Computed values

We ran MACE-MPA-0 (machine-learned potential) on Al2TaNbO8 (C2) (remark: doubtful; without LO-TO splitting) and found that its highest zone-center phonon is 766 cm-1.

We ran GGA-PBE on TaRu2IrO8 (Imm2) (at 10 GPa) and found that its density of states within about 0.4 eV of the Fermi level is 0.466 states/eV per atom.